Q: What does PET-OMat-S (machine-learned potential) give for Ta4Co3Ir3Al6 (Fmm2)?
A: The polycrystalline shear modulus in the Voigt-Reuss-Hill approximation is 53.24 GPa, the VRH-averaged elastic modulus E is 145.7 GPa, the maximum zone-centre vibrational frequency of the computational cell is 383.4 cm⁻¹, the mixing enthalpy with respect to P-4m2 Ta2Co3Al3 and P-4m2 Ta2Ir3Al3 is -0.935 meV atom⁻¹, the ν (Hill average) is 0.368 and the aggregate compressional wave velocity VP is 4.691 km/s.

Task: estimate the PET-OMAD-S (machine-learned potential) result for CaMg6Zn6 (P6/mmm).
Answer: polycrystalline shear modulus in the Voigt-Reuss-Hill approximation 28.36 GPa, VRH-averaged elastic modulus E 71.75 GPa, c11 94.08 GPa, c12 37.08 GPa, c13 22.23 GPa and c33 106.8 GPa

Q: What does EAM (force field) give for PtAg3 (C2/m)?
A: The polycrystalline shear modulus in the Voigt-Reuss-Hill approximation is 43.70 GPa, the VRH-averaged elastic modulus E is 118.7 GPa, the ν (Hill average) is 0.358, the aggregate compressional wave velocity VP is 3.820 km/s, the shear sound speed (polycrystalline) is 1.797 km/s and the Debye characteristic temperature from elastic data is 239.4 K.

Q: What does PET-OMat-S (machine-learned potential) give for SrFe2O6 (P-31m)?
A: The polycrystalline shear modulus in the Voigt-Reuss-Hill approximation is 46.98 GPa, the VRH-averaged elastic modulus E is 120.8 GPa, the c11 is 184.2 GPa, the c12 is 75.29 GPa, the c13 is 52.86 GPa and the c33 is 132.3 GPa.

Task: estimate the PET-OMAD-S (machine-learned potential) result for Mg3Ir2RhGa3 (P-62m).
Answer: polycrystalline shear modulus in the Voigt-Reuss-Hill approximation 46.44 GPa, VRH-averaged elastic modulus E 124.1 GPa, c11 206.6 GPa, c12 110.5 GPa, c13 101.5 GPa and c33 134.1 GPa

Task: estimate the PET-OMAD-S (machine-learned potential) result for KNaPdSe2 (Cmc21).
Answer: polycrystalline shear modulus in the Voigt-Reuss-Hill approximation 14.94 GPa, VRH-averaged elastic modulus E 38.51 GPa, ν (Hill average) 0.289, aggregate compressional wave velocity VP 3.380 km/s, shear sound speed (polycrystalline) 1.842 km/s and Debye characteristic temperature from elastic data 210.2 K

Q: What does HSE06 give for ordered Mg0.25Hg0.25Zn0.5Te (I-4)?
A: The polycrystalline shear modulus in the Voigt-Reuss-Hill approximation is 18.55 GPa, the VRH-averaged elastic modulus E is 48.63 GPa, the c11 is 59.24 GPa, the c12 is 35.30 GPa, the c13 is 34.81 GPa and the c33 is 57.36 GPa.

Task: estimate the PET-OMAD-S (machine-learned potential) result for Mg3AuAg2 (P4/mmm).
Answer: polycrystalline shear modulus in the Voigt-Reuss-Hill approximation 29.00 GPa, VRH-averaged elastic modulus E 76.73 GPa, c11 87.85 GPa, c12 65.60 GPa, c13 64.07 GPa and c33 87.62 GPa

Task: estimate the rev-vdW-DF2 result for ordered In0.5Ga0.5Te0.5S0.5 (Pm).
Answer: polycrystalline shear modulus in the Voigt-Reuss-Hill approximation 14.21 GPa, VRH-averaged elastic modulus E 36.05 GPa, maximum zone-centre vibrational frequency of the computational cell 273.5 cm⁻¹, mixing enthalpy with respect to R3m Ga2TeS and R3m In2TeS 11.61 meV atom⁻¹ and ν (Hill average) 0.269

Q: What does GFN1-xTB (tight binding) give for Ga4NPAs2 (I-42m)?
A: The polycrystalline shear modulus in the Voigt-Reuss-Hill approximation is 36.36 GPa, the VRH-averaged elastic modulus E is 92.46 GPa, the c11 is 104.2 GPa, the c12 is 53.30 GPa, the c13 is 48.80 GPa and the c33 is 97.45 GPa.

Q: What does Stillinger-Weber (force field) give for Cd5HgTe6 (C2)?
A: The polycrystalline shear modulus in the Voigt-Reuss-Hill approximation is 18.93 GPa, the VRH-averaged elastic modulus E is 49.46 GPa, the ν (Hill average) is 0.306, the aggregate compressional wave velocity VP is 3.299 km/s, the shear sound speed (polycrystalline) is 1.743 km/s and the Debye characteristic temperature from elastic data is 179.2 K.

Q: What does PET-MAD-S 1.6 (machine-learned potential) give for ZnIr2Sn2 (P-3m1)?
A: The polycrystalline shear modulus in the Voigt-Reuss-Hill approximation is 48.68 GPa, the VRH-averaged elastic modulus E is 131.3 GPa, the c11 is 191.8 GPa, the c12 is 116.2 GPa, the c13 is 115.8 GPa and the c33 is 223.5 GPa.

Q: What does PET-OMat-S (machine-learned potential) give for Ba4Ag3Al (Pmm2)?
A: The polycrystalline shear modulus in the Voigt-Reuss-Hill approximation is 8.60 GPa, the VRH-averaged elastic modulus E is 22.51 GPa, the maximum zone-centre vibrational frequency of the computational cell is 180.8 cm⁻¹, the ν (Hill average) is 0.309, the aggregate compressional wave velocity VP is 2.494 km/s and the shear sound speed (polycrystalline) is 1.311 km/s.

Task: estimate the r2SCAN result for YRhCd4 (F-43m).
Answer: polycrystalline shear modulus in the Voigt-Reuss-Hill approximation 45.66 GPa, VRH-averaged elastic modulus E 117.7 GPa, c11 154.4 GPa, c12 62.56 GPa, c44 45.49 GPa and maximum zone-centre vibrational frequency of the computational cell 259.6 cm⁻¹

Task: estimate the PET-OMAD-S (machine-learned potential) result for Sr2NH (P-3m1).
Answer: polycrystalline shear modulus in the Voigt-Reuss-Hill approximation 23.40 GPa, VRH-averaged elastic modulus E 58.19 GPa, c11 95.51 GPa, c12 34.10 GPa, c13 2.00 GPa and c33 80.60 GPa

Q: What does MACE-MPA-0 (machine-learned potential) give for BaNi2Ge (R-3m)?
A: The polycrystalline shear modulus in the Voigt-Reuss-Hill approximation is 20.31 GPa, the VRH-averaged elastic modulus E is 54.26 GPa, the c11 is 135.1 GPa, the c12 is 56.81 GPa, the c13 is 12.08 GPa and the c33 is 89.20 GPa.

Task: estimate the MACE-MPA-0 (machine-learned potential) result for LuCoH3 (Cmcm).
Answer: polycrystalline shear modulus in the Voigt-Reuss-Hill approximation 70.53 GPa, VRH-averaged elastic modulus E 176.6 GPa, ν (Hill average) 0.252, aggregate compressional wave velocity VP 4.788 km/s, shear sound speed (polycrystalline) 2.756 km/s and Debye characteristic temperature from elastic data 446.9 K

Task: estimate the PBEsol result for ordered HgSe0.4Te0.6 (I-4m2).
Answer: polycrystalline shear modulus in the Voigt-Reuss-Hill approximation 13.39 GPa, VRH-averaged elastic modulus E 36.58 GPa, c11 69.76 GPa, c12 27.57 GPa, c13 40.31 GPa and c33 54.23 GPa

Q: What does PBEsol give for CdHg2Se3 (Cmc21)?
A: The polycrystalline shear modulus in the Voigt-Reuss-Hill approximation is 14.00 GPa, the VRH-averaged elastic modulus E is 38.50 GPa, the maximum zone-centre vibrational frequency of the computational cell is 187.8 cm⁻¹, the mixing enthalpy with respect to P63mc CdSe and P63mc HgSe is 3.732 meV atom⁻¹, the ν (Hill average) is 0.375 and the aggregate compressional wave velocity VP is 3.113 km/s.

Q: What does MACE-MPA-0 (machine-learned potential) give for Hf2AgPdCu2 (I4/mmm)?
A: The polycrystalline shear modulus in the Voigt-Reuss-Hill approximation is 51.03 GPa, the VRH-averaged elastic modulus E is 135.9 GPa, the maximum zone-centre vibrational frequency of the computational cell is 160.2 cm⁻¹, the mixing enthalpy with respect to P4/mmm HfPdCu and P4/mmm HfAgCu is -9.626 meV atom⁻¹, the ν (Hill average) is 0.331 and the aggregate compressional wave velocity VP is 4.175 km/s.

Q: What does MACE-MPA-0+D3(BJ) (machine-learned potential) give for CdGa2GeN4 (I-42m)?
A: The polycrystalline shear modulus in the Voigt-Reuss-Hill approximation is 81.29 GPa, the VRH-averaged elastic modulus E is 209.8 GPa, the c11 is 232.4 GPa, the c12 is 138.4 GPa, the c13 is 136.9 GPa and the c33 is 215.4 GPa.

Task: estimate the PBEsol result for Ca4AgCuN2 (Amm2).
Answer: polycrystalline shear modulus in the Voigt-Reuss-Hill approximation 32.02 GPa, VRH-averaged elastic modulus E 80.69 GPa, ν (Hill average) 0.260, aggregate compressional wave velocity VP 5.024 km/s, shear sound speed (polycrystalline) 2.861 km/s and Debye characteristic temperature from elastic data 354.2 K

Task: estimate the MACE-MPA-0 (machine-learned potential) result for NbCoSi (P4/nmm).
Answer: polycrystalline shear modulus in the Voigt-Reuss-Hill approximation 103.7 GPa, VRH-averaged elastic modulus E 264.8 GPa, c11 308.7 GPa, c12 143.0 GPa, c13 150.1 GPa and c33 278.0 GPa

Q: What does PET-OMat-S (machine-learned potential) give for Cs2PtBi2 (Cmcm)?
A: The polycrystalline shear modulus in the Voigt-Reuss-Hill approximation is 5.97 GPa, the VRH-averaged elastic modulus E is 15.65 GPa, the ν (Hill average) is 0.311, the aggregate compressional wave velocity VP is 1.805 km/s, the shear sound speed (polycrystalline) is 0.945 km/s and the Debye characteristic temperature from elastic data is 89.36 K.

Q: What does PET-OMat-S (machine-learned potential) give for Al3Ga3S6Te2Se (Cm)?
A: The polycrystalline shear modulus in the Voigt-Reuss-Hill approximation is 21.34 GPa, the VRH-averaged elastic modulus E is 51.68 GPa, the maximum zone-centre vibrational frequency of the computational cell is 406.9 cm⁻¹, the mixing enthalpy with respect to Cm AlGaS2Se and Cm AlGaS2Te is 2.521 meV atom⁻¹, the ν (Hill average) is 0.211 and the aggregate compressional wave velocity VP is 4.016 km/s.

Q: What does PET-MAD-S 1.6 (machine-learned potential) give for WZnAl2 (I-4m2)?
A: The polycrystalline shear modulus in the Voigt-Reuss-Hill approximation is 102.2 GPa, the VRH-averaged elastic modulus E is 252.2 GPa, the c11 is 272.6 GPa, the c12 is 141.7 GPa, the c13 is 83.36 GPa and the c33 is 266.0 GPa.

Q: What does PET-OMat-S (machine-learned potential) give for Fe4Ir7Ni (P-3m1)?
A: The polycrystalline shear modulus in the Voigt-Reuss-Hill approximation is 159.8 GPa, the VRH-averaged elastic modulus E is 355.9 GPa, the c11 is 387.8 GPa, the c12 is 20.92 GPa, the c13 is 33.54 GPa and the c33 is 431.7 GPa.

Task: estimate the SevenNet-0 (machine-learned potential) result for Zr3B4 (Immm).
Answer: polycrystalline shear modulus in the Voigt-Reuss-Hill approximation 72.71 GPa, VRH-averaged elastic modulus E 192.1 GPa, ν (Hill average) 0.321, aggregate compressional wave velocity VP 6.717 km/s, shear sound speed (polycrystalline) 3.449 km/s and Debye characteristic temperature from elastic data 498.2 K

Task: estimate the SevenNet-0+D3(BJ) (machine-learned potential) result for Sr4SiGeO8 (Pc).
Answer: polycrystalline shear modulus in the Voigt-Reuss-Hill approximation 42.44 GPa, VRH-averaged elastic modulus E 109.1 GPa, maximum zone-centre vibrational frequency of the computational cell 907.3 cm⁻¹, mixing enthalpy with respect to P21/c Sr2SiO4 and P21/c Sr2GeO4 4.462 meV atom⁻¹, ν (Hill average) 0.285 and aggregate compressional wave velocity VP 5.473 km/s

Q: What does MEAM (force field) give for CrFe5Ni6 (C2/m)?
A: The polycrystalline shear modulus in the Voigt-Reuss-Hill approximation is 53.62 GPa, the VRH-averaged elastic modulus E is 146.5 GPa, the ν (Hill average) is 0.366, the aggregate compressional wave velocity VP is 5.549 km/s, the shear sound speed (polycrystalline) is 2.551 km/s and the Debye characteristic temperature from elastic data is 379.4 K.

Task: estimate the BEEF-vdW result for ordered Si0.5Ge0.5BiTe3 (P31m).
Answer: polycrystalline shear modulus in the Voigt-Reuss-Hill approximation 6.56 GPa, VRH-averaged elastic modulus E 16.34 GPa, maximum zone-centre vibrational frequency of the computational cell 382.9 cm⁻¹ and ν (Hill average) 0.246

Task: estimate the PET-OMAD-S (machine-learned potential) result for Ti4Ru5Si (P4/mmm).
Answer: polycrystalline shear modulus in the Voigt-Reuss-Hill approximation 114.8 GPa, VRH-averaged elastic modulus E 293.4 GPa, c11 417.4 GPa, c12 118.6 GPa, c13 121.6 GPa and c33 420.1 GPa